Calculated properties

Calculations on Cs2KCrF6 (cesium potassium chromium fluoride) in Fm-3m, #225 with r2SCAN+U (remark: the magnetic order is undecided) yield a maximum local moment m_max of 2.42 Bohr magnetons, a spontaneous magnetization of 0.19 T and a magnetic energy difference ΔE = E_other − E_FM (lowest-energy other order) of 0.0 meV per magnetic atom.
With DFT-PBEsol, we obtain for Mn2Ni3Ge3 (manganese nickel germanide) in P6_3/mcm, #193 a maximum local moment m_max of 2.77 Bohr magnetons, a spontaneous magnetization of 0.00 T, an absolute spin polarisation at the Fermi level of 0.0 % and a magnetic energy difference ΔE = E_other − E_FM (lowest-energy other order) of -14 meV per magnetic atom.
Calculations on TiVMn in P4mm with DFT (r2SCAN) yield a maximum local moment m_max of 2.87 Bohr magnetons, a spontaneous magnetization of 0.02 T and an absolute spin polarisation at the Fermi level of 8 %.
With DFT (r2SCAN), we obtain for Ba2Mn3FeAs4 (barium manganese iron arsenide) in P4_2/mcm, #132 a maximum local moment m_max of 3.88 Bohr magnetons, a spontaneous magnetization of 0.00 T, an absolute spin polarisation at the Fermi level of 0.0 % and a magnetic energy difference ΔE = E_other − E_FM (lowest-energy other order) of -312 meV per magnetic atom.